Relaxed structures from a DFT study of the etch step *In + *PH2 + HCl(g) → *In-Cl + PH3(g) (HCl turning PH2 into PH3; once the site has reacted with 2 HCl) on bare InP(110)

They can include metastable forms and reference structures, such as a clean host or a free molecule. Learned potentials proposed many of the starting structures, and made any amorphous part.

A slab (Cl3In30P29), relaxed in r2SCAN+rVV10 with the first 24 atoms held:
62
Lattice="12.4857 0 0 0 11.7716 0 0 0 25" pbc="T T F"
P 2.082 1.655 6
P 6.243 1.657 6.001
P 10.404 1.655 6
P 2.081 7.543 6.002
P 6.243 7.545 6.001
P 10.405 7.543 6.002
In 0 0.414 6.651
In 4.163 0.413 6.651
In 8.323 0.413 6.651
In 0 6.3 6.651
In 4.162 6.301 6.651
In 8.323 6.301 6.651
In 2.083 2.927 8.23
In 6.243 2.928 8.231
In 10.403 2.927 8.23
In 2.08 8.813 8.234
In 6.243 8.815 8.232
In 10.406 8.813 8.234
P 0 4.403 8.308
P 4.162 4.407 8.311
P 8.323 4.407 8.311
P 0 10.293 8.313
P 4.161 10.292 8.313
P 8.325 10.292 8.313
P 6.235 1.437 10.333
P 2.063 1.5 10.375
P 10.416 1.498 10.387
In 0.011 5.87 10.405
In 4.151 5.914 10.394
In 8.34 5.934 10.377
P 2.069 7.4 10.394
P 6.242 7.416 10.415
P 10.432 7.402 10.392
In 0.001 11.751 10.42
In 4.11 11.76 10.413
In 8.354 11.768 10.391
In 6.254 3.112 12.208
P 8.386 4.404 12.436
P 8.311 10.221 12.444
In 10.468 2.906 12.536
P 0.047 4.39 12.489
P 4.12 4.394 12.472
P 4.128 10.301 12.482
P 12.484 10.378 12.532
In 2.083 2.815 12.577
In 2.026 8.819 12.56
In 6.169 8.787 12.628
In 10.482 8.802 12.566
In 8.759 0.239 14.07
In 4.147 6.294 14.147
In 8.328 6.287 14.109
Cl 6.388 1.473 14.235
In 0.006 6.299 14.155
In 3.792 11.74 14.538
In 0.027 0.23 14.569
P 10.449 1.782 14.842
P 2.085 7.548 14.792
P 6.251 7.486 14.818
P 10.396 7.521 14.784
P 2.085 1.727 14.851
Cl 12.42 10.382 16.322
Cl 4.934 10.712 16.32
